Calculated properties

According to DFT-HSE06, a pair made of a B antisite on the N site and H at an interstitial site in h-BN [P6_3/mmc, no. 194] (at the measured lattice, charge 0, spin 1/2, about Cs symmetry, nucleus: H with 2 B at 1.24 to 1.38 Å, part of the defect, 1.24 Å from the atom with the most spin) has a weakest principal component of the ¹H hyperfine interaction of 14.4 MHz, a ¹H hyperfine parameter A2 (principal values ordered by magnitude) of 38.1 MHz and a largest-magnitude eigenvalue of A(¹H) of 51.4 MHz.
At the DFT-HSE06 level, a pair made of Cl incorporated on the O sublattice and H at an interstitial site in monoclinic ZrO2 [P2_1/c, no. 14] (charge +1, spin 1/2, on the O site with 3 Zr at a mean 2.09 Å, about C1 symmetry, nucleus: H with 1 O at 0.97 Å and 1 Zr at 2.39 Å, part of the defect, 2.7 Å from the atom with the most spin) (remark: this charge is never the stable one) shows a weakest principal component of the ¹H hyperfine interaction of -2.09 MHz, a ¹H hyperfine parameter A2 (principal values ordered by magnitude) of 2.75 MHz and a largest-magnitude eigenvalue of A(¹H) of 9.23 MHz.